{"compound": "Ge", "system": "Ag substitutional, total spin moment of 1 μB in the 0 charge state and 2 μB in the -1 charge state", "method": "HISS", "remark": "the spin is unsure; such values missed their lab check", "emission linewidth at 0 K for electron capture by the 0 charge state [eV]": 0.05, "luminescence band width at 0 K for capture of a hole by the defect with charge -1 [eV]": 0.06}
{"compound": "Ru", "space_group": "#194", "system": "F interstitial defect, P_HF = P_H2 = 1 bar, solid solution only, compounds not considered", "method": "PBEsol on rescaled r²SCAN geometries", "remark": "not checked against measurements", "log10 of the fluorine solubility (atoms per host atom) at 100 °C": -90.8, "log10 of the fluorine solubility (atoms per host atom) at 400 °C": -52.5, "log10 of the fluorine solubility (atoms per host atom) at 800 °C": -34.7}
{"compound": "gaseous Zr(NMe2)(OH)", "system": "name: (dimethylamido)(hydroxo)zirconium", "method": "PBE0-D3(BJ)//ωB97X-D3(BJ)", "remark": "not checked against measurements", "anion VDE [eV]": 0.44}
{"compound": "TaN(100) (cubic, clean, distorted)", "system": "surface Ta atom (bonded to 5 N, and to F of the adsorbate; 0.5 Å below the adsorbate-free surface's top heavy atom; one of 2 alike) beside reacted XeF2 (split into Xe (on Ta) and 2 × F (on Ta)), areal coverage of 0.65 per square nanometer", "method": "r²SCAN ΔSCF on r²SCAN+rVV10 geometries", "remark": "its lab check passed, but had no case like this; the thin slab distorts; the surface is metastable, as it has a lower form; the slab is probably too thin, so it may be 0.4 eV off; other products may be lower", "Ta 4f7/2 chemical shift referenced to the substrate's own Ta 4f7/2 line [eV]": 0.31, "initial-state contribution to the substrate-referenced tantalum 4f7/2 binding-energy shift [eV]": 0.15, "final-state contribution to the Ta 4f7/2 core-level shift relative to the substrate peak [eV]": 0.16}
{"compound": "gaseous SiClI⁺", "system": "doublet, cation of: chloroiodosilylene", "method": "ωB97X-D3(BJ)", "zero-point energy [eV]": 0.074}
{"compound": "gaseous WH2Cl2", "system": "name: dichlorodihydridotungsten", "method": "r²SCAN-D4//ωB97X-D3(BJ)", "remark": "not checked against measurements", "vertical ionization energy [eV]": 8.38, "AIE [eV]": 8.11, "vertical electron affinity EA_v [eV]": 1.34, "adiabatic electron affinity (AEA) [eV]": 1.67, "anion VDE [eV]": 2.11}
{"compound": "a-SiCN:H with 21 at.% H (modeled as Si46N32C26H28)", "system": "reaction Si-N + NH3 → Si-NH2 + H-N of one molecule with one Si-N bond, at one 1.73 Å bond picked as typical, with the attacked Si bonded to 1 H, 2 N and 1 C, and the leaving N to 3 Si at angles of 123° and 126° to the bond, in the product", "method": "r²SCAN+rVV10", "remark": "the glass is a bond-switching model; other bonds change too; the attacked bond doesn't fully break", "partial charge of the attacked silicon from Bader analysis [e]": 2.93, "net atomic charge of the leaving N from Bader analysis [e]": -2.00, "Bader charge on the N atom of the molecule [e]": -1.64, "AIM charge on the hydrogen atom being transferred [e]": 0.39}
{"compound": "bond scission of adsorbed AlH2F that gives AlH2* and F* on molybdenum (110)", "method": "harmonic transition-state theory on r²SCAN+rVV10//rev-vdW-DF2", "remark": "the same calculation in rev-vdW-DF2 missed its lab check on barriers", "base-10 logarithm of the forward reaction rate constant in s⁻¹ at 200 °C": 1.3, "base-10 logarithm of the forward reaction rate constant in s⁻¹ at 300 °C": 3.3, "base-10 logarithm of the forward reaction rate constant in s⁻¹ at 400 °C": 4.7, "lg(k_rev/s⁻¹) at 300 °C, site-normalised, unit coverages": 9.7, "log10 of the reaction probability per gas-surface collision at 300 °C": 0.0}